Computed values

## Pb2ZnI6 in P-31m
rVV10 results
remark: without LO-TO splitting
highest zone-center phonon: 119 cm-1